InGaZnO4 in the amorphous state, O atom (neighbours Ga at 1.81 Å (which has 4 O), In at 2.17 Å (5 O), In at 2.21 Å (6 O); 3.6 Å from the defect) at an O vacancy holding one H (charge 0; as H on metal; the missing O was bonded to 2 In, 1 Ga and 1 Zn; nearest metals In at 1.9 Å, In at 2.1 Å, Zn at 2.2 Å, Ga at 3.3 Å and Ga at 3.4 Å); LAK on r²SCAN geometries (remark: not checked against measurements; a learned potential made the glass; it may ionize in a larger cell; this form is never the stable one in HSE06); ¹⁷O isotropic hfcc: -63.1 MHz; oxygen-17 principal hyperfine parameter A of smallest magnitude: -52.4 MHz; ¹⁷O hyperfine principal value (intermediate in magnitude): -52.8 MHz; principal ¹⁷O HFCC (largest in magnitude): -83.9 MHz